## low-cristobalite SiO2(101) (single-silanol coverage: 4.9 nm⁻²), band of the scissor of CH2 bonded to C and Mo (one mode per cell) at the reacting site after the step O-MoCl4* + BEt3 → O-MoEtCl3* + BEt2Cl (earlier: MoCl5 binds at O-H and loses Cl as HCl), computational cell 1.6 nm² in area
DFT-PBEsol results
remark: such values missed their lab check in r2SCAN+rVV10; the product may have lower forms
harmonic wavenumber: 1383 cm-1